When an O atom (bonded to 1 In, 1 Ga and 1 Zn; to 1 In, 1 Ga and 2 Zn without the defect; 3.31 Å from the defect) at interstitial H (charge +1; as a hydroxyl; nearest metals In at 2.4 Å, In at 2.6 Å, Ga at 2.9 Å, Ga at 3.0 Å and Zn at 3.2 Å) in amorphous InGaZnO₄ with a low mass density of 5.24 g cm⁻³ is calculated with HSE06 on r²SCAN geometries (remark: such values missed their lab check; a learned potential made the glass), the ¹⁷O quadrupolar coupling constant C_Q is 4.01 MHz.